Computed values

We ran HSE06 on a (10$\bar{1}$0) surface slab of BrCs (about 13 Å thick) and found that its ionization energy is 5.5 eV.
When tetragonal Al$_{2}$Ta$_{3}$ [P4/mbm] is calculated with r2SCAN, the formation energy from the elements is -0.3 eV/atom.
We ran HSE06 on a (010)-oriented monoclinic Ag$_{2}$HgS$_{3}$SiTe surface [Cm] (4.0 Å film) and found that its computed bandgap is 2.4 eV.
When orthorhombic Au$_{2}$BaCa$_{2}$ [Cmc2$_{1}$] is calculated with r2SCAN, the formation energy from the elements is -0.7 eV/atom.